Compound, System, Functional, Average lateral strain [%]
beta-Sn₃N₄, +2% uniaxial strain along [0001], DFT-PBEsol, -0.568